{"formula": "one Ru atom on free-standing monolayer 1H-MoTe2 with O in place of one Te of the upper face", "xc": "rev-vdW-DF2 on r2SCAN+rVV10 geometries", "remark": "not checked against measurements; assumes that the spin changes freely", "activation energy for penetration of the sheet from its lowest-energy site [eV]": 1.87}